Computed values

* Ca2MgAu (110) surface [P4/mmm, tetragonal], 10.2 Å thin film: DFT-PBEsol work function 2.88 eV
* Pd2Si [P31m], Ca substituting for Pd (4-fold site), 1 in 18: DFT-r2SCAN density of states within about 0.4 eV of the Fermi level 0.253 states/eV per atom